DFT results

derived from a search for surface states (r2SCAN) gives O$_{3}$PaTl [Pm-3m, no. 221] a share of the crystal's semilocal gap that the face keeps of 100 %.
derived from a search for surface states (r2SCAN) predicts that GaAl2N3 [Cmc21] has a share of the crystal's semilocal gap that the face keeps of 81 %.
derived from a search for surface states (r2SCAN) predicts that CaCu2O4 [I41/a] (remark: may differ on a face or cut of like energy) has a share of the crystal's semilocal gap that the face keeps of 91 %.
derived from a search for surface states (r2SCAN) predicts that GePtS [Pca2$_{1}$, no. 29] has a share of the crystal's semilocal gap that the face keeps of 65 %.
derived from a search for surface states (r2SCAN) gives ZnSb2O6 [P42/mnm] (remark: may differ on a face or cut of like energy) a share of the crystal's semilocal gap that the face keeps of 59 %.
derived from a search for surface states (r2SCAN) predicts that LuAP (AlLuO$_{3}$) (remark: may differ on a face or cut of like energy) has a share of the crystal's semilocal gap that the face keeps of 59 %.
derived from a search for surface states (r2SCAN) gives zinc-blende BP [F-43m] a share of the crystal's semilocal gap that the face keeps of 42 %.
derived from a search for surface states (r2SCAN) gives Au$_{2}$BaO$_{4}$ [I4$_{1}$/a, no. 88] (remark: may differ on a face or cut of like energy) a share of the crystal's semilocal gap that the face keeps of 77 %.
derived from a search for surface states (r2SCAN) predicts that BeO$_{2}$Zn [Pna2$_{1}$, no. 33] (remark: may differ on a face or cut of like energy) has a share of the crystal's semilocal gap that the face keeps of 93 %.
derived from a search for surface states (r2SCAN) predicts that Ag2BeGeSe4 [I-4] (remark: may differ on a face or cut of like energy; a learned potential puts a cut that couldn't be used 0.08 J/m² lower) has a share of the crystal's semilocal gap that the face keeps of 61 %.
derived from a search for surface states (r2SCAN+rVV10) predicts that CdTe$_{3}$Zn$_{2}$ [Cc, no. 9] (remark: may differ on a face or cut of like energy) has a share of the crystal's semilocal gap that the face keeps of 100 %.
derived from a search for surface states (r2SCAN) gives Ca2ZnN2 [I4/mmm] a share of the crystal's semilocal gap that the face keeps of 100 %.
derived from a search for surface states (r2SCAN) gives TaSb3O7 [P21] a share of the crystal's semilocal gap that the face keeps of 100 %.
derived from a search for surface states (r2SCAN) gives N$_{2}$SrTi [P4/nmm, no. 129] a share of the crystal's semilocal gap that the face keeps of 95 %.
derived from a search for surface states (r2SCAN) gives Ga$_{2}$InN$_{3}$ [Cmc2$_{1}$, no. 36] (remark: may differ on a face or cut of like energy) a share of the crystal's semilocal gap that the face keeps of 88 %.
derived from a search for surface states (r2SCAN) gives CdSiP2 [I-42d] (remark: may differ on a face or cut of like energy) a share of the crystal's semilocal gap that the face keeps of 78 %.
derived from a search for surface states (r2SCAN) gives pseudobrookite-type MgO$_{5}$Ti$_{2}$ (remark: may differ on a face or cut of like energy) a share of the crystal's semilocal gap that the face keeps of 90 %.
derived from a search for surface states (r2SCAN) predicts that AlCdCuTe$_{3}$ [Cm, no. 8] has a share of the crystal's semilocal gap that the face keeps of 100 %.
derived from a search for surface states (r2SCAN) predicts that Ga$_{3}$InN$_{4}$ [Cm, no. 8] (remark: may differ on a face or cut of like energy) has a share of the crystal's semilocal gap that the face keeps of 50 %.
derived from a search for surface states (r2SCAN) predicts that O$_{8}$SnTi$_{3}$ [Immm, no. 71] (remark: may differ on a face or cut of like energy) has a share of the crystal's semilocal gap that the face keeps of 84 %.
derived from a search for surface states (r2SCAN) predicts that InLuO$_{3}$ [P6$_{3}$cm, no. 185] has a share of the crystal's semilocal gap that the face keeps of 98 %.
derived from a search for surface states (r2SCAN) predicts that Hg$_{2}$Nb$_{2}$O$_{7}$ [Fd-3m, no. 227] (remark: a learned potential puts a cut that couldn't be used 0.56 J/m² lower; the crystal distorts in a learned potential) has a share of the crystal's semilocal gap that the face keeps of 81 %.
derived from a search for surface states (r2SCAN) gives Be$_{2}$GeN$_{4}$Si [Pmn2$_{1}$, no. 31] a share of the crystal's semilocal gap that the face keeps of 97 %.
derived from a search for surface states (r2SCAN+rVV10) predicts that sulvanite-type Cu$_{3}$NbS$_{4}$ has a share of the crystal's semilocal gap that the face keeps of 88 %.